Calculated properties

HSE06 ΔSCF on r2SCAN geometries predicts that the P–vacancy complex (P(Si)–V(Zr)) in zircon (ZrSiO4) (charge -3, atom: O with 1 Si at 1.59 Å and 1 Zr at 2.06 Å, 2.2 Å from the defect) (remark: such values missed their lab check) has a ΔE_B(O 1s) relative to the perfect crystal of -2.06 eV. a mean-field microkinetic model on RPBE//rev-vdW-DF2 (worse than guessing on published processes) gives thermal ALD of ZrSi2 on Si-terminated ZrSi2(021) (axes c < a < b) from ZrCp2Cl2, then SiH4 (doses: 10 Pa for 2 s then 100 Pa for 10 s, with 5 s purges) (remark: this model missed its lab check; the model has no sink for the precursor's carbon, so any that stays limits growth; no growth of ZrSi2; that may be false, as this functional puts deposition too far uphill) a net Si GPC at 100 °C of 0.00 atoms/nm², a net Zr GPC at 100 °C of 0.00 atoms/nm², a net Si GPC at 200 °C of 0.00 atoms/nm², a net Zr GPC at 200 °C of 0.00 atoms/nm², a net Si GPC at 300 °C of 0.0059 atoms/nm² and a net Zr GPC at 300 °C of 0.00 atoms/nm². DD-PBE0 on HSE06 geometries gives Lu on Hf's site in monoclinic HfO2 (P21/c) (charge 0, spin 1/2, about C1 symmetry, nucleus: O with 2 Hf at 2.01 to 2.03 Å and 1 Lu at 2.24 Å, 2.85 Å from the atom with the most spin) (remark: a lower, rearranged state exists) a Fermi contact hyperfine coupling a_iso of ¹⁷O of -2.70 MHz, an anisotropic ¹⁷O hyperfine coupling constant b (A∥ = a + 2b) of -4.62 MHz, a nuclear quadrupole coupling constant of ¹⁷O of 1.14 MHz and a N↑ − N↓ in the atom's Voronoi cell of 0.025 electrons. rev-vdW-DF2//r2SCAN+rVV10 gives the reaction Ni* + Cl* + HNMe2(g) → Ni(NMe2)* + HCl(g) at the added Ni atom (originally bonded to 4 Cl) on NiCl2(10-14) with an extra NiCl2 formula unit (1.44 nm² cell) (remark: not checked against measurements; its electronic state is in doubt) a reaction energy of the ligand's uptake of 0.11 eV. r2SCAN predicts that cleavage along the (101) plane of titanium(IV) oxide (I41/amd) (anatase structure, cut between atomic planes 1.18 Å apart, with O outermost on both sides) has a decohesion stress at 0.15 Å opening without atomic relaxation of 18.1 GPa, a decohesion stress at 0.3 Å opening without atomic relaxation of 24.3 GPa, a decohesion stress at 0.38 Å opening without atomic relaxation of 24.9 GPa, a decohesion stress at 0.45 Å opening without atomic relaxation of 24.5 GPa, a decohesion stress at 0.6 Å opening without atomic relaxation of 22.1 GPa and a decohesion stress at 0.8 Å opening without atomic relaxation of 17.7 GPa. RPBE + defect scattering theory predicts that the N–vacancy complex (N(i)–V(Al)) in Al2Ti intermetallic (Cmmm) (vacancy on the 2d Al site, in a hole beside the vacant site, with the a axis shorter than b) (remark: not checked against measurements) has a direction-averaged residual resistivity per atomic percent in the dilute limit of 18.8 μΩ cm per at.%. PBE0-D3(BJ) on r2SCAN+rVV10 geometries gives the reaction Si-N + HCl → Si-Cl + H-N of one molecule with one Si-N bond in Si2N2O in non-crystalline form (at one 1.72 Å bond picked for a low transition state, with the attacked Si bonded to 1 O and 3 N, and the leaving N to 3 Si at angles of 87° and 122° to the bond) (remark: not checked against measurements; a learned potential made the glass) an encounter complex energy relative to the infinitely separated molecule and glass of 0.19 eV. DD-r2SCAN predicts that a Ga vacancy in zinc blende gallium(III) antimonide (in its lowest form at each charge) (remark: the spin is unsure; not checked against measurements) has a lowest principal value of the defect elastic dipole, q = -1, Fermi energy at the valence-band maximum (expansion positive) of -9.7 eV, an intermediate principal component of the defect elastic dipole in charge state -1, Fermi energy at the valence-band maximum, positive for a defect that expands the host of -9.7 eV and a largest elastic dipole eigenvalue at charge -1, Fermi energy at the valence-band maximum (positive if the lattice expands) of -2.8 eV.